DFT results

DFT-HSE06 gives ordered Hf₀.₇₅Zr₀.₂₅Se₂ [#10] a theoretical VBM–CBM gap of 0.80 eV.
DFT-PBEsol predicts that the CoFe(010) surface [#65] (12.0 Å thick) has a net magnetic moment μ of 2.20 μ_B/atom.
r2SCAN+D3(BJ) predicts that a neutral Ge-site vacancy (VGe) in MgGeP₂ [#122] (32-site supercell, all Δμ = 0 relative to the elemental phases) (remark: doubtful: it includes the strain energy of another functional's geometry) has an E_form of 3.56 eV.
DFT-PBE predicts that SnCSi₂₂ [#1] (remark: doubtful) has an orientationally averaged effective hole mass (harmonic average) of 0.250 m_0.